Calculated properties

Calculations on antiperovskite La3InN (space group Pm-3m) (-2% biaxial strain in the (001) plane) with optB88-vdW (remark: doubtful: the pseudopotential, basis or grid may have caused an error) yield a min. optical phonon freq. at Γ (imag. as negative) of 80.92 cm-1.
Calculations on orthorhombic ScSbSe3 (space group Immm) (at 4 GPa) with PBE yield an a of 3.846 Å, a unit cell dimension b of 5.616 Å, a c-axis lattice parameter of 21.65 Å, a theoretical density of 5.733 g cm⁻³, an average nearest-neighbour interatomic distance of 2.716 Å and an average distance from the Se site to its 6 nearest neighbors of 2.895 Å.
With PBE, we obtain for rhombohedral Bi3Sb5 (space group R3m) a G_VRH of 20.40 GPa, an isotropic Young's modulus in the Voigt–Reuss–Hill (VRH) scheme of 50.87 GPa, an elastic stiffness c11 of 81.69 GPa, an elastic stiffness c12 of 23.53 GPa, an elastic stiffness c13 of 20.37 GPa and an elastic stiffness c33 of 35.29 GPa.
Calculations on tetragonal CrFe2Co (space group I4/mmm) with MACE-MPA-0 (machine-learned potential) yield a bulk modulus K of 115 GPa.
Calculations on cubic ordered Cd0.75Zn0.25Te (space group P-43m) with PBEsol yield a bulk modulus K of 44 GPa.
With LDA, we obtain for hexagonal ordered In0.5Ga0.5S (space group P-6m2) (+2.25% (0001) biaxial strain) a total energy per atom referenced to zero strain of 7.994 meV per atom and a mean biaxial stress (tension positive) of 2.437 GPa.
Calculations on orthorhombic MgCdZn2O4 (space group Pmm2) (-3% biaxial (100) strain at constant perpendicular cell length) with LDA yield a min. optical phonon freq. at Γ (imag. as negative) of 58.16 cm-1.
Calculations on monoclinic Hf2Ti3Mo3N8 (space group Pm) (uniaxial strain ∥ [001]: +1.5%) with PET-MAD-S 1.6 (machine-learned potential) yield a mean atomic volume of 10 A^3/atom.
With r²SCAN, we obtain for trigonal CdHgZn2S4 (space group P3m1) a hole effective mass m_h* harmonically averaged over directions of 0.429 m_0.
With PBEsol, we obtain for tetragonal SrPbZr2O6 (space group P4/mmm) a formation energy of -2.9 eV atom⁻¹.
Calculations on orthorhombic hafnia (space group Pca2_1) (+2% (001) biaxial strain) with PET-OMat-S (machine-learned potential) yield a total energy per atom referenced to zero strain of 11.35 meV per atom and a mean biaxial stress (tension positive) of 7.494 GPa.
Calculations on orthorhombic SmCrGe (space group Pnma) with PBE yield a formation energy of -0.4 eV atom⁻¹.
With LDA, we obtain for a 2D slab of ordered Ge0.5Sn0.5Se2 (strained +0.8% along both in-plane axes) (remark: doubtful: the gap is so narrow that the bands may be inverted) a hole effective mass m_h* harmonically averaged over directions of 0.373 m_0.
Calculations on rhombohedral TaW4N5 (space group R-3m) (at 8 GPa) with PBEsol yield a calculated energy gap of 0.0 eV.
Calculations on MgHg2ZnSe4 (space group C2) with HSE06 (remark: doubtful: it includes the strain energy of another functional's geometry) yield a total-energy difference E − E(ordered Pmm2) of -0.711 meV per atom.
With PBEsol, we obtain for rhombohedral Ni2PF (space group R-3m) a mean atomic volume of 11 A^3/atom.
With LDA, we obtain for NaSe2NbO7 (space group Cmcm) (remark: doubtful: it includes the strain energy of another functional's geometry) a formation energy of -1.9 eV atom⁻¹.
With HSE06, we obtain for a 2D slab of MoSnSe4 (remark: doubtful: this k-mesh is coarse for a metal) a work function of 5.4 eV.
With WC, we obtain for TaVMoC2 (space group R3m) a N(E) within ~0.2 eV of E_F of 0.650 states/eV per atom.
With PBE, we obtain for a 2D slab of Mg3CuCl8 (strained +0.8% along both in-plane axes) a magnetic moment per atom of 0.1 μ_B/atom.
Calculations on Ge8Se7Te (space group C2/m) with PET-OMAD-S (machine-learned potential) (remark: without LO-TO splitting) yield a top zone-centre optical mode of 178 cm-1.
With PBEsol, we obtain for orthorhombic ordered Nb0.75Ta0.25O2 (space group C222) (-1% (100) biaxial strain) a total energy per atom referenced to zero strain of 2.128 meV per atom and a mean biaxial stress (tension positive) of -2.649 GPa.
With PBEsol, we obtain for trigonal CoAgGa (space group P3m1) (FM spin arrangement) a magnetic moment per atom of 0.4 μ_B/atom.
Calculations on trigonal Ta2NbN3 (space group P3) with RPBE yield a N(E) within ~0.4 eV of E_F of 0.113 states/eV per atom.